DFT results

1. intermetallic Mg2RuIn3 (space group #166): GGA-PBEsol calculated electronic band gap 0.00 eV
2. intermetallic AgZr (space group #164): HSE (remark: doubtful: it relaxed to a cell whose proportions differ from the given one's by over 8%) calculated electronic band gap 0.00 eV
3. InFeF6 (indium iron fluoride) (space group #2): HSE calculated electronic band gap 5.11 eV
4. RuNiCuAl3 (space group P4mm): HSEsol calculated electronic band gap 0.00 eV
5. SrCaMgPAs (space group Cmc21), at 0.5 GPa: HSE calculated electronic band gap 1.82 eV
6. MoN2 (space group P-6m2), -3% biaxial strain in the (0001) plane: B1WC calculated electronic band gap 1.77 eV
7. NbCoSi (niobium cobalt silicide) (space group #216): HSE calculated electronic band gap 1.57 eV
8. MgSe (magnesium selenide) (space group #136), (100)-plane biaxial strain: +1.6%, cell clamped out of plane: GAM calculated electronic band gap 2.33 eV; vs lab value: unstrained MgSe (zinc blende, F-43m): band gap 4.05 eV (300 K)